Zr4Co2In5 [No. 10] by DFT-PBE => volume per atom 20.7 Å^3/atom
GeSc2SeTe3 [Imm2], +1.5% uniaxial strain along [001] by DFT-PBEsol => volume per atom 26.9 Å^3/atom